Computed values

| formula | symmetry | method | electron effective mass m* [mₑ] |
|---|---|---|---|
| KPtPaS3 | Cmcm | r²SCAN | 10.00 |
| CaEu(OH)2Cl2 | P3m1 | r²SCAN | 0.43 |
| Nd2ScRhO6 | P21/c | r²SCAN | 1.20 |
| RbLaCdS3 | Cmcm | r2SCAN+rVV10 | 0.36 |
| HgNpCl5 | P-1 | r2SCAN+rVV10 | 16.00 |
| Rb3AcPu2S6 | C2/m | r2SCAN+rVV10 | 11.00 |
| BaHfSi2O7 | C2 | r²SCAN | 2.30 |
| BaZnOSe | P63mc | r²SCAN | 0.24 |
| Tl3BiSc2Se6 | C2/m | r2SCAN+rVV10 | 0.29 |
| K7O2IBr2 | I4/mmm | r2SCAN+rVV10 | 0.45 |
| In2VCl5 | Imm2 | r2SCAN+U+rVV10 | 15.00 |
| boron trisulfide | P21/c | r2SCAN+rVV10 | 0.97 |
| CaHg2Cl6 | P-1 | r2SCAN+rVV10 | 0.61 |
| Cs3PbPu2O9 | Cm | r²SCAN | 7.50 |
| RbTlGa2I4 | P2/m | r2SCAN+rVV10 | 0.33 |
| Lu(CH3ON)2(HCO2)3 | C2 | r²SCAN | 9.60 |
| ErTmW2N6 | C2/c | r²SCAN | 1.70 |
| tetraindium triselenide | Pnnm | r2SCAN+rVV10 | 0.17 |
| Pb6In10S21 | C2/m | r²SCAN | 0.64 |
| Ba7Sc7F34 | C2/m | r²SCAN | 47.00 |
| ordered Rb0.5Na0.5HgBr3 | R-3 | r2SCAN+rVV10 | 0.57 |
| Ba3Ce2ZrAs6 | C2/m | r2SCAN+rVV10 | 1.10 |
| ordered NaIn0.5Al0.5Te2 | I-4 | r2SCAN+rVV10 | 0.31 |
| Y2ScAlO6 | P21/c | r²SCAN | 1.50 |